First-principles data

## Zr2PtSi2 in P4/mbm, point defect Au_Pt, substituted fraction x = 1/6
PET-OMat-S (machine-learned potential) results
substitution energy: 1.48 eV

## ScHf4Zn5 in P4/mmm, (110) surface, 6.9 Å film
HSE results
remark: doubtful: it includes the strain energy of another functional's geometry
surface energy per unit area: 1.80 J m⁻²